Calculated properties

[LDA] single layer of NbOI2-type TaOF2, relaxed from a polar start (remark: not checked against measurements; rough, as the gap is nearly or fully closed; it has no polar well): thickness between the outermost atomic planes = 3.14 Å, M–M bond alternation across the halogen bridges, long minus short = 0.485 Å